Simulation summary

Q: What does RPBE give for NH adsorbate on the clean (110) surface of tungsten (coverage 0.88 × 10¹⁴ cm⁻², molecular state)?
A: The shortest bond from adsorbate N to surface W is 2.12 Å.

Q: What does r²SCAN + a Boltzmann size-effect model give for C15 Al2Sc in Fd-3m (single-crystalline, (001) top surface, in-plane current with I ⟂ [110], specularity parameter p = 0 at all surfaces) (remark: not checked against measurements; its bulk resistivity comes from a calculation that missed its lab check)?
A: The square-wire resistivity at 295 K (5 nm wide) is 41.9 μΩ cm, the square-wire resistivity at 295 K (10 nm wide) is 28.9 μΩ cm and the square-wire resistivity at 295 K (20 nm wide) is 22.2 μΩ cm.

Q: What does ωB97M-V//ωB97X-D3(BJ) give for the reaction PH2(CF3)(g) → PH(CF3)(g) + H(g) (remark: not checked against measurements)?
A: The bond dissociation energy at 0 K is 3.52 eV.

Task: estimate the HSE06 result for substrate-free 1L 2H-MoTe2 with one Ni adatom (remark: the same atoms are lower as another defect; such sites, shapes and spins missed their lab check).
Answer: height of the Ni atom above the sheet's outer atomic plane (charge 0) 0.97 Å and Bader charge of the Ni atom (charge 0) -0.09 e